We ran r²SCAN+rVV10 on a surface Ru atom (bonded to 9 Ru, and to Si of the adsorbate; level with the adsorbate-free surface's top heavy atom; one of 2 alike) beside intact adsorbed SiCl2 on clean (0001) surface of ruthenium (coverage 0.99 per nm²) (remark: at best metastable, as a reacted form is lower) and found that its shortest Ru–Ru bond is 2.60 Å, its longest Ru–Ru bond length is 2.82 Å and its surface–adsorbate Ru–Si bond length is 2.34 Å.